Computed values

Calculations on the reaction Cl* → Cl(g) (desorption of a radical) at a surface C atom on diamond (111) face with all other surface sites capped by H atoms (adjacent C-H group, surface supercell of 0.88 nm²) with r2SCAN+rVV10 (remark: not checked against measurements) yield a desorption reaction energy of 3.74 eV.
With HSE06-D3(BJ)//r2SCAN+rVV10, we obtain for the reaction Cl* → Cl(g) (desorption of a radical) at a surface As atom on otherwise clean AlAs(001)-c(4×4)β (a neighbouring As bears nothing, the dimer is the middle one of its block, 1.28 nm² cell) (remark: not checked against measurements; includes a rearrangement of the surface; the surface rearranged as it relaxed) a desorption reaction energy of 1.92 eV.
With rev-vdW-DF2//r2SCAN+rVV10, we obtain for the reaction Cl* → Cl(g) (desorption of a radical) at a surface In atom on otherwise clean InP(111)A-(2×2) (nothing adsorbed on one neighboring P, simulation cell of 1.80 nm²) (remark: not checked against measurements) a desorption reaction energy of 2.73 eV.
Calculations on the reaction Cl* → Cl(g) (desorption of a radical) at a surface In atom on otherwise H-covered InN(0001)-2×2 with N adatoms (1.30 nm² cell) with RPBE//r2SCAN+rVV10 (remark: not checked against measurements) yield a desorption reaction energy of 3.49 eV.
Calculations on the reaction Cl* → Cl(g) (desorption of a radical) at a surface In atom on otherwise adsorbate-free InAs(110) surface (nothing adsorbed on one neighboring As, simulation cell of 1.57 nm²) with rev-vdW-DF2//r2SCAN+rVV10 (remark: not checked against measurements) yield a desorption reaction energy of 2.61 eV.